Simulation summary

GeSiO4 in Cmmm, +2% uniaxial strain along [100] / rigid-ion Morse (force field) / energy relative to the unstrained structure: 3.584 meV atom⁻¹ / uniaxial tensile stress (negative in compression): 6.322 GPa
Sc3InGa2N6 in Cm / DFT (PBEsol) / lattice parameter along the a axis: 16.12 angstrom / unit-cell parameter b: 3.150 angstrom / unit-cell parameter c: 5.418 angstrom / crystal density: 6.065 g/cm³ / average nearest-neighbor distance: 2.171 angstrom / conventional-cell β: 109.6 °
hexagonal Na3Sb in P63/mmc / PET-OMat-S (machine-learned potential) / B0: 18 GPa
GaB4P5 in Cm / PBE+D3 / electron band mass: 0.30 m₀
SnSi4Ge5 in I-4m2, +1.5% biaxial strain in the (001) plane / DFT (PBE) / calculated smallest direct gap: 0.227 eV
SrNi2As2 in I4/mmm / PET-MAD-S 1.6 (machine-learned potential) (remark: without LO-TO splitting) / highest Γ-point phonon frequency: 240 cm-1
SrPbZr2O6 in P4/mmm / DFT (PBE) (remark: doubtful) / hole conductivity effective mass (directional harmonic mean): 1.657 m₀
Pt2GeSi in Pmc21, +2% biaxial strain in the (001) plane, other dimensions held / DFT (PBEsol) / electronic density of states near the Fermi level (within about 0.2 eV): 0.254 states/eV per atom / energy relative to the unstrained structure: 13.90 meV atom⁻¹ / average in-plane stress (σxx + σyy)/2 (tensile > 0): 6.872 GPa
InAgCu2 in P-3m1 / DFT-LDA / average vF: 9.733 10⁵ m/s
lead selenide, two-dimensional structure, +4.8% biaxial strain in its plane / LAK / calculated band gap: 2.00 eV
bismuth antimonide in R3m, +1.5% biaxial strain in the (11-20) plane / DFT (PBEsol) / lattice parameter along the a axis: 4.473 angstrom / unit-cell parameter c: 11.54 angstrom / crystal density: 8.344 g/cm³ / average nearest-neighbor distance: 3.008 angstrom / shortest bond length from Sb to its first coordination sphere: 3.008 angstrom / distance from Sb to its farthest first-shell neighbor: 3.476 angstrom; vs experiment: unstrained BiSb (R-3m): density = 8.392 g/cm³ (284.15 K, specific gravity of Bi-Sb alloy)
L10 NiCu in P4/mmm / EAM (force field) (remark: without LO-TO splitting) / highest Γ-point phonon frequency: 277 cm-1